BaGeO6Ru (P312, trigonal) by r2SCAN (remark: without LO-TO splitting) → ω_max(Γ) 720 cm^-1
cryolite-type sodium hexafluoroferrate(III) by r2SCAN+U → spontaneous polarisation 0.0 μC/cm2
Ga2MgN4Sn (I-42m, tetragonal) by r2SCAN (remark: signs depend on the cell's orientation) → ionic part of the EO coefficient r63 0.98 pm/V, ionic part of the EO coefficient r41 0.96 pm/V
Cs3F9Fe2 (P63/mmc, hexagonal), at T = 300 K by r2SCAN+U → frequency at which the normalised accumulated lattice thermal conductivity for 100 nm crystallites reaches 50% 40 cm^-1, frequency at which the normalised accumulated lattice thermal conductivity for 100 nm crystallites reaches 90% 244 cm^-1